Crystal, Case, Method, Remark, Result
amorphous In-Ga-Zn-O (In:Ga:Zn = 2:1:1), "O atom (bonded to 1 In, 1 Ga and 2 Zn; 2.62 Å from the defect) at an O vacancy (charge +2; the missing O was bonded to 2 In and 2 Ga; nearest metals In at 2.2 Å, In at 2.5 Å, Ga at 2.5 Å, Ga at 2.6 Å and In at 3.0 Å)", LAK on r²SCAN geometries, such values missed their lab check; a learned potential made the glass; includes a lasting rearrangement of the glass, oxygen-17 quadrupolar coupling C_Q -3.02 MHz
gas-phase formation of ZnHCl and SiHCl3 from ZnCl2 and SiH2Cl2 via ligand exchange, -, r²SCAN-D4//ωB97X-D3(BJ), not checked against measurements, ΔH‡(298 K) relative to separated reactants on the singlet surface 72.1 kJ/mol
amorphous InGaZnO4 of low density (5.53 g/cm³), "O atom (bonded to 1 In, 1 Ga and 2 Zn; 3.89 Å from the defect) at an O vacancy (charge +2; the missing O was bonded to 3 In and 1 Zn; nearest metals In at 2.2 Å, In at 2.4 Å, In at 2.8 Å, In at 3.3 Å and Zn at 3.5 Å)", HSE06 on r²SCAN geometries, such values missed their lab check; a learned potential made the glass; includes a lasting rearrangement of the glass, oxygen-17 quadrupolar coupling C_Q 4.24 MHz
C-type yttria, "hydrogen-vacancy pair (H_i–V_Y), charge -2, on the Y site with 6 O at 2.25 to 2.33 Å, atom: O with 1 H at 0.98 Å and 3 Y at 2.33 to 2.42 Å, 1.0 Å from the defect", PBEsol ΔSCF on r²SCAN geometries, such values missed their lab check, O 1s XPS chemical shift relative to the defect-free host 1.36 eV